DFT (r2SCAN) run on intermetallic BaMg2AuAg (I4mm) finished: electronic density of states near the Fermi level (within about 0.4 eV) = 0.496 states/eV per atom